monoclinic MgO6Pb2U(001) surface (P21/c) was studied in r2SCAN, where its surface energy equals 0.6 J/m2.
Within PBE0, orthorhombic Ca3O7Zr2 (Cmcm) is found to have a calculated least direct gap of 5.85 eV, a calculated band gap with spin-orbit coupling of 5.85 eV, a density of 4.22 g/cm³ and an energy above competing phases of 55 meV/atom.